A (001)-oriented surface of Ba$_2$Sr$_3$Ca$_4$ [#12] (8.6 Å thick layer) was studied in PBEsol, where its work function equals 2.6 eV.
Within HSE06, a (110)-oriented surface of Heusler MnFe$_2$Ge (7.9 Å thick layer) (remark: doubtful) is found to have a work function of 4.4 eV.
A (010)-oriented surface of La$_6$PtSe$_5$ [#12] (12.8 Å thick layer) was studied in r2SCAN, where its work function equals 2.5 eV.
Within PBEsol, the (101) surface of Ti2NbRu3 [P4/mmm] (8.7 Å film) is found to have a work function of 3.9 eV.
A (010)-oriented surface of Y$_5$SiSe$_5$ [#12] (8.5 Å thick layer) was studied in PBEsol, where its work function equals 3.5 eV.
A (11$\bar{2}$0)-oriented surface of TaNb$_2$VC$_2$ [#156] (7.7 Å thick layer) was studied in HSE06, where its work function equals 3.3 eV.
A (100)-oriented surface of SrAuZnSi$_2$ [#119] (6.4 Å thick layer) was studied in HSE06, where its work function equals 3.8 eV.
Within HSE06, a (0001)-oriented surface of Nb$_2$W$_5$ [#166] (6.4 Å thick layer) is found to have a work function of 4.3 eV.
The (100) surface of SrPdAl3 [I4mm] (13.0 Å film) was studied in optB88-vdW, where its work function equals 4.0 eV.
A (110)-oriented surface of ordered W$_{0.25}$Mo$_{0.75}$ [#225] (6.7 Å thick layer) was studied in r2SCAN, where its work function equals 4.7 eV.
Within PBEsol, the (110) surface of ZnAl3 [P4/mmm] (10.0 Å film) is found to have a work function of 4.4 eV.
Within HSEsol, the (010) surface of Sr5AgO6 [C2/m] (15.8 Å film) is found to have a work function of 1.9 eV.
The (11-20) surface of Y2ZnGa3 [P3m1] (6.5 Å film) was studied in HSE06, where its work function equals 4.0 eV.
Within r2SCAN, a (010)-oriented surface of WIrCo$_2$ [#63] (8.9 Å thick layer) is found to have a work function of 5.0 eV.
A (110)-oriented surface of Ta$_3$Nb$_4$Mn [#123] (4.5 Å thick layer) was studied in r2SCAN (remark: doubtful: the cells may be in different spin or electronic states, so their differences needn't come from the stated change), where its work function equals 4.5 eV.
Within PBEsol, a (100)-oriented surface of CaRuBN [#129] (3.6 Å thick layer) is found to have a work function of 3.2 eV.
Within r2SCAN, a (0001)-oriented film of MnPt$_2$Ni$_9$ (~12 Å thick ({111} of the parent cubic lattice), outermost Ni replaced by Co) is found to have a work function of 5.1 eV.
A (001)-oriented surface of YGe [#141] (21.3 Å thick layer) was studied in HSE06, where its work function equals 2.6 eV.
Within WC, a (11$\bar{2}$0)-oriented surface of V$_3$Ru$_4$Zn [#166] (8.4 Å thick layer) is found to have a work function of 4.5 eV.
A (110)-oriented surface of MgNi$_2$Sb [#225] (8.6 Å thick layer) was studied in r2SCAN+rVV10, where its work function equals 4.1 eV.
A (010)-oriented film of ScHf$_5$C$_6$ (~10 Å thick ({110} of the parent cubic lattice), outermost Hf replaced by Zr) was studied in PBEsol, where its work function equals 3.5 eV.
Within r2SCAN+rVV10, a (110)-oriented surface of Hf$_3$Zn$_2$In [#123] (8.5 Å thick layer) is found to have a work function of 4.0 eV.
An atomically thin sheet of Hf$_2$VS$_4$Te$_2$ was studied in HSE06 (remark: doubtful: this k-mesh is coarse for a metal), where its work function equals 6.0 eV.
A (110)-oriented film of Ta$_4$Rh (~10 Å thick ({310} of the parent cubic lattice), outermost Ta replaced by Nb) was studied in PBEsol, where its work function equals 3.9 eV.